reaction Ru(cyclo[CH2CHCHCHCHCH])(cymene)* → Ru(cymene)* + cyclo[CH2CHCHCHCHCH]* on Ru(10-11), cymene: p-cymene
functional: optB88-vdW//rev-vdW-DF2
remark: this method puts whole depositions too far uphill
reaction energy for separately adsorbed reactants and products: -0.76 eV

bare C54-phase TiSi₂(001), surface Si atom (bonded to Si and 4 Ti, and to C of the adsorbate; level with the adsorbate-free surface's top heavy atom) beside reacted hexafluorobutadiene (split into C4F3 (on Si and Ti) and 3 × F (on Ti)), coverage 0.64 per nm²
functional: RPBE ΔSCF on r2SCAN+rVV10 geometries
remark: its lab check passed, but had no case like this; the thin slab distorts; the surface is metastable, as it has a lower form; other products may be lower
Si 2p3/2 core-level binding energy relative to EF (calibrated against one experimental peak): 99.47 eV
Si 2p3/2 chemical shift referenced to the substrate's own Si 2p3/2 line: 0.39 eV

gas-phase reaction SiH3(NiPr2) + HF → SiH2F(NiPr2) + H2
functional: r2SCAN-D4//PBE0-D3(BJ)
remark: not checked against measurements; the barrier from the reactants' complex may be much higher
HTS − ΣH(separated reactants) at 298 K, one step: 81.1 kJ/mol

wurtzite ZnO (space group P63mc), vacancy of O, charge 0, atom: O with 4 Zn at 1.96 to 1.98 Å, 5.2 Å from the defect
functional: r2SCAN ΔSCF
remark: such values missed their lab check
O 1s binding energy shift with respect to the pristine bulk: 0.04 eV
initial-state component of the oxygen 1s XPS chemical shift, referenced to the defect-free host: 0.04 eV
final-state relaxation contribution to the O 1s BE shift from the perfect-lattice value: 0.00 eV

reaction Me-amd* → CH3NC(CH2)NCH3* + H* on Si-terminated MnP-type RhSi(011) (axes b < a < c), Me-amd: N,N'-dimethylacetamidinate
functional: harmonic transition-state theory on rev-vdW-DF2
remark: this method missed its lab check on barriers
decadic logarithm of the forward rate coefficient in s⁻¹ at 200 °C: 1.9
decadic logarithm of the forward rate coefficient in s⁻¹ at 300 °C: 3.8
decadic logarithm of the forward rate coefficient in s⁻¹ at 400 °C: 5.1
lg(k_rev/s⁻¹) at 300 °C, site-normalised, unit coverages: 8.6

orthorhombic TiSi (space group Pnma, orthorhombic), randomly distributed Ti vacancies, 12.0 per 100 lattice sites, or 24% of the Ti sites, atoms at rest, averaged over directions
functional: LDA + Kubo-Greenwood on PBEsol geometries
remark: not checked against measurements; may be somewhat high, as the method gives the perfect crystal a resistivity too; the host has few or slow carriers, so it may be off severalfold
ρ0: 202 μΩ-cm
concentration-normalised residual resistivity of the defects: 17 μΩ cm per % of sites

SiI₂N(C(CH₃)(NCH(CH₃)₂))(CH(CH₃)₂)* dissociation to SiI₂* + iPr-MeAMD* over the nickel-terminated (100) facet of δ-Ni₂Si (lattice constants b < a < c), iPr-amd: N,N'-diisopropylacetamidinate
functional: RPBE//rev-vdW-DF2
remark: not checked against measurements; a bond is so stretched that an adsorbate may be little more than its pieces
reaction energy for separately adsorbed reactants and products: -0.74 eV

amorphous indium gallium oxide with an atomic In:Ga ratio of 1:5, O atom (bonded to 1 In and 2 Ga at 1.83 to 2.08 Å), defect-free, quenched sample 1
functional: r2SCAN
remark: such values missed their lab check; a learned potential made the glass
¹⁷O C_Q: 5.53 MHz
quadrupole asymmetry parameter η: 0.43

AlH3(NEtMe2) adsorbed on bare Cu(111), coverage 1.14 per nm², reacted: split into AlC4H13N (on Cu) and H (on Cu), 1 Al-H bond opened
functional: vdW-DF2
remark: the same calculation in r2SCAN+rVV10 missed its lab check; other products may be lower
ΔE_ads, reactive, from the gas phase (exothermic < 0): -0.54 eV

hexagonal La2O3 (space group P-3m1), interstitial Ta, with the pure elements as reservoirs
functional: HSE06
remark: a lower state may be missing; a hybrid suits this metal reservoir poorly; not checked against measurements
energy of formation for net charge +3 with the electron chemical potential at the VBM: -5.89 eV
energy of formation for net charge +2 with the electron chemical potential at the VBM: -2.20 eV
energy of formation for net charge +1 with the electron chemical potential at the VBM: 1.73 eV

Cu in place of one Si atom 4.2 Å below the Ru/Si-terminated CsCl-type RuSi(110) surface
functional: r2SCAN+rVV10 on rescaled rev-vdW-DF2 geometries
remark: the same calculation in rev-vdW-DF2 missed its lab check on pure metals
E_f(Cu_Si) with respect to solid Cu and Si: 1.43 eV

the gas-phase dissociative ionization e⁻ + GeCl2(py) → GeCl2 + pyridine⁺ + 2 e⁻, py: pyridine
functional: B2GP-PLYP-D3(BJ)//ωB97X-D3(BJ)
remark: not checked against measurements
thermodynamic energy threshold E_thr at 0 K: 10.19 eV

cubic Y2O3 (space group Ia-3), Ge on Y's site, on the 8a site with 6 O neighbours at a mean 2.28 Å
functional: r2SCAN with HSE06 band edges
remark: this method missed its lab check on levels
zero-phonon line (ZPL) for hole capture at q = -1: 3.12 eV
relaxation energy for hole capture in charge state -1: 1.27 eV
average phonon energy for hole capture in charge state -1: 50 meV
S (Huang–Rhys, lower bound) for h⁺ capture at q = -1: 25.5
classical barrier height Eb for nonradiative h⁺ capture at q = -1: 0.67 eV
full width at half maximum of the emission band at 300 K for hole capture at charge -1: 0.69 eV

a-SiO₂, surface OH number density = 4.1 per nm², etch step (*O)SiF3 + HF(g) + NH3(g) → *OH + NH3(g) + SiF4(g) (HF breaking the last Si-O back bond, with NH3 as the proton's relay; once the site has reacted with 2 HF), at a site where one Si atom starts bonded to F at 1.56, F at 1.57, F at 1.57, O at 1.60 Å, 1.45 nm² cell
functional: r2SCAN+rVV10
remark: one patch of a glass that a learned potential made; one site of one small amorphous model; the surface is metastable, as it has a lower form
new oxygen–hydrogen bond length in the product: 0.97 Å

dissociation step *CCCHCHCCO → *CCHCHCC + *CO on the (111) facet of Mo
functional: RPBE//rev-vdW-DF2
remark: the saddle has no imaginary mode on a rigid slab
reaction barrier measured from the adsorbed reactant: 0.64 eV

wurtzite GaN (space group P6₃mc, hexagonal), Cd-vacancy pair (Cd_Ga–V_N), net spin 1 μB at charge +1 and 0 μB at charge 0
functional: HSE06
remark: one charge is never the lowest (negative U); such energies were too low in their lab check
photon energy of vertical emission on electron capture at charge +1, if radiative: 1.77 eV
vertical optical transition energy for hole ionization at q = +1: 1.44 eV

rhombohedral ZnInGaO₄ (space group R3m, rhombohedral), Ta atom occupying a Zn lattice site, ordered model, charge +3, no free-carrier scattering, averaged over directions
functional: r2SCAN + T-matrix and Boltzmann transport
remark: this method missed its lab check on dopants that give free carriers; the defect's scattering is probably a little low; the real, disordered material conducts heat much less well
number density of defects degrading the 300 K lattice thermal conductivity by 10%: 1.4e+19 cm⁻³
number density of defects degrading the 300 K lattice thermal conductivity by 50%: 2.9e+20 cm⁻³

AlN (wurtzite), Li content 12.5% and P content 12.5% of cation sites, stress-free, one quasi-random Al36Li6P6N48 cell
functional: HSE06
remark: the same calculation in r2SCAN+rVV10 missed its lab check
ε∞ perpendicular to c: 4.27
ion-clamped dielectric constant parallel to c: 4.44

exchange reaction H₄SiO₄ + [NbO(OH)₄(H₂O)]⁻ ⇌ H₂O + [NbO(H₃SiO₄)(OH)₃(H₂O)]⁻ in aq. solution, ligand, in any protonation state: silicate
functional: r2SCAN-D4/SMD//B3LYP-D4 with 12 explicit outer waters
remark: not checked against measurements, and ωB97M-V/SMD's mean absolute error on binding constants is 1.8 log units
log10 equilibrium constant (25 °C): 0.7

Si(100)-(2×1), with one F on each dimer atom, recoil ejection of SiF from the surface, kick along the outward normal to the group SiF as a whole, which has 3 Si-Si bonds to the surface and whose Si lies 1.51 Å below the highest atom, 1.18 nm² cell at 0 K, one trajectory after a recoil of 8.553 eV
functional: r2SCAN molecular dynamics
peak restoring force on the SiF group: 4.66 eV/Å
SiF rise at max. force: 1.11 Å
off-normal angle of the SiF trajectory as it gets clear of the surface: 23 °
tangential translational energy of the SiF fragment as it breaks free of the surface: 0.16 eV
E_kin (rot. + vib.) of the outgoing SiF as it escapes the surface: 0.16 eV
slab KE as the SiF fragment clears the surface: 0.79 eV

gaseous Cu(CH3CH(CH3)NC(CH3)NC(CH3)CH3)
functional: ωB97X-D3(BJ)
permanent electric dipole moment (μ): 2.29 D

single Ni atom on freestanding graphene with a divacancy reconstructed into three pentagons and three heptagons
functional: r2SCAN+rVV10
remark: not checked against measurements
energy barrier for passing through the monolayer from the landing site: 2.10 eV

borosilicate glass (Si₃₀B₈O₇₂ model, Si:B = 15:4), reaction B-O + NH3 → B-NH2 + H-O of one molecule with one B-O bond, at one 1.36 Å bond picked as typical, with the attacked B bonded to 3 O, and the leaving O to 1 B and 1 Si at an angle of 143° to the bond
functional: PBE0-D3(BJ) on r2SCAN+rVV10 geometries
remark: the glass is a bond-switching model
calculated supercell bandgap at the Γ point prior to insertion of the molecule: 8.25 eV
calculated Eg(Γ) of the cell in the reactant complex: 7.88 eV
calculated gamma-point energy gap of the simulation cell at the TS geometry: 7.50 eV
calculated supercell band gap at Γ in the product state: 7.42 eV

hydroxylated α-Al₂O₃(0001) termination with 15.3 μ-OH/nm², Si atom (in C2H6Si; bonded to 2 C, and to 2 O of the surface) of the adsorbed product of the step O-H* + O-SiMe2(NMe2)* → (O)2SiMe2* + HNMe2 (earlier: SiMe2(NMe2)2 binds at O-H and loses NMe2 as HNMe2), coverage 0.73 per nm²
functional: PBEsol ΔSCF on r2SCAN+rVV10 geometries
remark: its lab check passed, but had no case like this; the product may have lower forms
Si 2p3/2 XPS peak position on a binding-energy scale zeroed at the adsorbate-free surface's vacuum level and calibrated with one measured line: 105.10 eV

gaseous WCl2, name: tungsten dichloride
functional: r2SCAN-D4//ωB97X-D3(BJ)
remark: the singlet is spin-contaminated, so the true gap may differ much; a ground state's spin is unsure
electronic energy of the S = 0 state relative to the S = 2 state: 0.49 eV

interstitial H in amorphous In-Ga oxide (In:Ga = 2:1), 180-atom sample no. 7
functional: HSE06 + transition-state theory with r2SCAN prefactors
remark: a learned potential made the glass; the activation energy is too high, to judge by measurements
log10 D (cm²/s) at 100 °C, q = +1: -20.1
log10 D (cm²/s) at 200 °C, q = +1: -16.0
log10 D (cm²/s) at 300 °C, q = +1: -13.4
log10 D (cm²/s) at 400 °C, q = +1: -11.6

gas-phase ion-pair formation e⁻ + ScCp → Sc⁺ + Cp⁻ + e⁻
functional: ωB97M-V//ωB97X-D3(BJ)
remark: not checked against measurements
thermodynamic energy threshold E_thr at 0 K: 8.11 eV

substitutional fluorine impurity (F_O) in an amorphous oxide of Ga and Zn in the atomic ratio 5:1, at an O site originally bonded to Ga at 1.90 Å, Ga at 1.92 Å, Zn at 2.01 Å, Zn at 2.12 Å
functional: r2SCAN
remark: a learned potential made the glass; not checked against measurements; one site in one model
(+/−) transition level below the conduction band: -0.38 eV

amorphous gallium zinc oxide with an atomic Ga:Zn ratio of 2:1, Ga atom (bonded to 4 O at 1.80 to 1.87 Å) (the higher in coupling of 2 such), defect-free, quenched sample 1
functional: r2SCAN with semicore states
remark: such values missed their lab check; a learned potential made the glass
⁷¹Ga C_Q: 17.6 MHz

gaseous Co(SiCl3)(CO)2, name: dicarbonyl(trichlorosilyl)cobalt
functional: B2GP-PLYP-D3(BJ)//ωB97X-D3(BJ)
remark: not checked against measurements; a ground state's spin is unsure; spin-contaminated
IP_ad: 7.19 eV
EA_ad: 2.36 eV

wurtzite Al₀.₆₇Sc₀.₃₃N in which Be replaces 2.08% of the cations and O replaces 2.08% of the anions, stress-free, one quasi-random Al31Sc16BeN47O cell
functional: r2SCAN+rVV10
mean Z* of N normal to the c axis: -2.75 e
mean Z*33 of N (3 ∥ c): -2.92 e
mean Z* of O normal to the c axis: -2.26 e
mean Z*33 of O (3 ∥ c): -2.69 e

wurtzite GaN with 50% Sc on the cation sublattice, the Sc atoms filling neighboring basal planes in turn, stress-free, Ga24Sc24N48 cell
functional: LDA
remark: the same calculation in r2SCAN+rVV10 missed its lab check
ε∞ perpendicular to c: 6.46
ion-clamped dielectric constant parallel to c: 6.48